DFT results

| formula | space group | theory | largest clamped Pockels coefficient r [pm/V] | clamped n³r in the best direction [pm/V] | largest clamped n³r over the permittivity along the field [pm/V] |
|---|---|---|---|---|---|
| monoclinic LiSbP2Se6 | P2_1, #4 | at 0 K, r2SCAN+rVV10 | 17.30 | 451.1 | 15.99 |